DFT results

HSE06 on r²SCAN geometries gives an In atom (bonded to 5 O at 2.03 to 2.50 Å) in reduced-density amorphous InGaZnO4 (ρ = 5.53 g cm⁻³) (defect-free, melt-quenched sample 6) (remark: such values missed their lab check, which had only other elements; a learned potential made the glass) a ¹¹⁵In C_Q of 324 MHz.